Calculated properties

Calculations on Te substituting for As (site 2 of 2) in In2Al3As4Sb (I-4m2) (1 in 12) with r2SCAN yield a lattice constant a of 4.233 Å, a lattice constant c of 29.98 Å, a mean distance from the doped site to its 4 nearest neighbours of 2.821 Å and a change in volume per atom of 2.273 %.
Calculations on a Bi-for-Mn substitution (Bi(Mn)) in Cd2MnHgTe4 (Pmm2) (1/4 substitution) with r2SCAN yield a lattice constant a of 4.698 Å, a lattice constant b of 9.211 Å, a lattice constant c of 6.540 Å, a mean distance from the doped site to its 4 nearest neighbours of 3.044 Å and a change in volume per atom of 3.113 %.
With r2SCAN, we obtain for Sr8N4O (F-43m) a lattice constant a of 10.95 Å, a density of 3.915 g/cm³, a mean distance to the nearest neighbour of 2.552 Å and a shortest distance between two atoms of 2.537 Å.
Calculations on a Pt-for-Ag substitution (Pt(Ag)) in Au5Ag (P-6m2) (1/4 substitution) with r2SCAN yield a lattice constant a of 2.866 Å, a lattice constant c of 14.74 Å, a mean distance from the doped site to its 12 nearest neighbours of 2.882 Å and a change in volume per atom of -0.485 %.
With PBEsol, we obtain for Cl substituting for C (next to 3 Cr and 3 Ti) in TiCr3C2Si2 (P3m1) (1 in 8) a lattice constant a of 2.923 Å, a lattice constant c of 12.04 Å, a mean distance from the doped site to its 6 nearest neighbours of 2.273 Å and a change in volume per atom of 2.836 %.
Calculations on MoFe2Pt3 (P4/mmm) with PBEsol yield a lattice constant a of 2.701 Å, a lattice constant c of 11.45 Å, a density of 15.76 g/cm³, a mean distance to the nearest neighbour of 2.672 Å and a shortest distance between two atoms of 2.653 Å.
Calculations on a Ni-for-Ag substitution (Ni(Ag)) in Pt6AgIn (P4/mmm) (1/4 substitution) with r2SCAN yield a lattice constant a of 3.981 Å, a lattice constant c of 7.938 Å, a mean distance from the doped site to its 12 nearest neighbours of 2.754 Å and a change in volume per atom of -1.127 %.
With r2SCAN+D3(BJ), we obtain for an Y-for-Ti substitution (Y(Ti)) in 1T-TiSe2 (1/9 substitution) a lattice constant a of 3.603 Å, a lattice constant c of 6.001 Å, a mean distance from the doped site to its 6 nearest neighbours of 2.753 Å and a change in volume per atom of 3.157 %.
With r2SCAN, we obtain for Zr6SiSb2 (P31m) a lattice constant a of 7.566 Å and a lattice constant c of 3.945 Å.
With r2SCAN, we obtain for Sc5BiSe4 (Immm) a lattice constant a of 3.943 Å, a lattice constant b of 5.600 Å and a lattice constant c of 19.68 Å.
With PBEsol, we obtain for Sn substituting for Co in Ca3ScCoO6 (R-3c) (1 in 4) a lattice constant a of 9.190 Å, a lattice constant c of 10.59 Å, a mean distance from the doped site to its 6 nearest neighbours of 2.048 Å and a change in volume per atom of 3.841 %.
With r2SCAN, we obtain for a Bi-for-Pb substitution (Bi(Pb)) (site 1 of 2) in Pb3O4 (Pbam) (1/12 substitution) a lattice constant a of 6.959 Å, a lattice constant b of 9.984 Å, a lattice constant c of 3.468 Å, a mean distance from the doped site to its 6 nearest neighbours of 2.262 Å and a change in volume per atom of 0.990 %.
With r2SCAN, we obtain for a P-for-Sb substitution (P(Sb)) in Ba6PtSb2 (P31m) (1/6 substitution) a lattice constant a of 9.048 Å, a lattice constant c of 4.965 Å, a mean distance from the doped site to its 9 nearest neighbours of 3.518 Å and a change in volume per atom of -2.073 %.
With r2SCAN, we obtain for TaCuZn2 (P4mm) a lattice constant a of 2.818 Å, a lattice constant c of 7.155 Å, a density of 10.96 g/cm³, a mean distance to the nearest neighbour of 2.609 Å and a shortest distance between two atoms of 2.520 Å.
Calculations on a Cu-for-Zn substitution (Cu(Zn)) in gahnite (ZnAl2O4) (1/8 substitution) with r2SCAN yield a lattice constant a of 8.079 Å, a mean distance from the doped site to its 4 nearest neighbours of 1.952 Å and a change in volume per atom of 0.003 %.
With r2SCAN, we obtain for a Mg-for-In substitution (Mg(In)) in Sc3Zn2In (P4/mmm) (11.1% Mg doping) a lattice constant a of 3.342 Å, a lattice constant c of 10.60 Å, a mean distance from the doped site to its 14 nearest neighbours of 3.223 Å and a change in volume per atom of 0.117 %.
Calculations on a Sc-for-Ta substitution (Sc(Ta)) (next to 4 Nb and 4 Ta) in ordered Ta0.6Nb0.4 (I4/mmm) (1/15 substitution) with r2SCAN yield a lattice constant a of 3.318 Å, a lattice constant c of 16.52 Å, a mean distance from the doped site to its 8 nearest neighbours of 2.935 Å and a change in volume per atom of 0.845 %.
Calculations on a Sn-for-As substitution (Sn(As)) (next to 4 Al) in GaAl2AsSb2 (P3m1) (1/8 substitution) with r2SCAN yield a lattice constant a of 4.242 Å, a lattice constant c of 21.08 Å, a mean distance from the doped site to its 4 nearest neighbours of 2.632 Å and a change in volume per atom of 1.009 %.
With r2SCAN, we obtain for RhCo5Ni2 (Pmmn) a lattice constant a of 4.059 Å, a lattice constant b of 10.10 Å and a lattice constant c of 4.334 Å.
In the lab, TiH2 (Fm-3m) shows a = 4.461 Å (fcc, made under electron beam, 1 Mrad/s, X-ray diffraction) and a density of 3.752 g/cm³ (fcc). Calculations on δ-TiH2 (Fm-3m) with PBEsol yield a lattice constant a of 4.376 Å, a density of 3.954 g/cm³, a mean distance to the nearest neighbour of 1.895 Å and a mean distance from H to its 4 nearest neighbours of 1.895 Å.
Calculations on a thin (100)-oriented layer of InAlO3 (thickness ≈ 10 Å, indices referred to the ordered cell) with PBEsol yield a lattice constant a of 5.062 Å, a lattice constant b of 7.402 Å, a mean distance to the nearest neighbour of 1.921 Å and a height between the outermost atoms of 9.675 Å.
Calculations on a Hf-for-Ti substitution (Hf(Ti)) in TiNbAlC (P-3m1) (25% Hf doping) with r2SCAN yield a lattice constant a of 3.104 Å, a lattice constant c of 13.93 Å, a mean distance from the doped site to its 3 nearest neighbours of 2.226 Å and a change in volume per atom of 2.203 %.
With r2SCAN, we obtain for Sc2AgGa2 (P4/mbm) a lattice constant a of 6.754 Å, a lattice constant c of 4.133 Å, a density of 5.941 g/cm³, a mean distance to the nearest neighbour of 2.668 Å and a shortest distance between two atoms of 2.544 Å.
Calculations on a Ta-for-Np substitution (Ta(Np)) in fluorite NpO2 (1/8 substitution) with PBEsol yield a lattice constant a of 5.290 Å, a mean distance from the doped site to its 8 nearest neighbours of 2.144 Å and a change in volume per atom of -2.076 %.
With r2SCAN, we obtain for a Sb-for-Bi substitution (Sb(Bi)) in Bi2Pd (Fm-3m) (1/16 substitution) a lattice constant a of 6.794 Å, a mean distance from the doped site to its 4 nearest neighbours of 2.868 Å and a change in volume per atom of -0.572 %.
Calculations on a Ge-for-As substitution (Ge(As)) in Rb2NaAs (P6_3/mmc) (1/8 substitution) with r2SCAN yield a lattice constant a of 5.470 Å, a lattice constant c of 11.21 Å, a mean distance from the doped site to its 3 nearest neighbours of 3.220 Å and a change in volume per atom of 1.143 %.
With HSE06, we obtain for a Ge-for-Fe substitution (Ge(Fe)) in LiFeSi2O6 (C2/c) (1/4 substitution) (remark: not the ground state) a lattice constant a of 9.636 Å, a lattice constant b of 8.721 Å, a lattice constant c of 5.302 Å, a mean distance from the doped site to its 6 nearest neighbours of 1.904 Å and a change in volume per atom of -0.781 %.
With r2SCAN, we obtain for Al substituting for Si (site 5 of 7) in GeSi15 (R3) (1 in 30) a lattice constant a of 9.462 Å, a lattice constant c of 11.51 Å, a mean distance from the doped site to its 4 nearest neighbours of 2.462 Å and a change in volume per atom of 0.440 %.
Calculations on Ga2Te3 (I4_1md) with HSE06 yield a lattice constant a of 7.756 Å and a lattice constant c of 12.00 Å.
With r2SCAN, we obtain for Mo substituting for Ti in LaTiAlGe2 (I-4m2) (1 in 5) a lattice constant a of 4.090 Å, a lattice constant c of 12.07 Å, a mean distance from the doped site to its 8 nearest neighbours of 2.723 Å and a change in volume per atom of -0.653 %.
Calculations on Co2PtCu5 (Cmmm) with r2SCAN yield a lattice constant a of 5.124 Å, a lattice constant b of 7.341 Å and a lattice constant c of 5.131 Å.
With r2SCAN, we obtain for a Ga-for-Sn substitution (Ga(Sn)) in Ta2V3Sn (P6_3/mmc) (25% Ga doping) a lattice constant a of 5.024 Å, a lattice constant c of 8.641 Å, a mean distance from the doped site to its 12 nearest neighbours of 2.767 Å and a change in volume per atom of -1.736 %.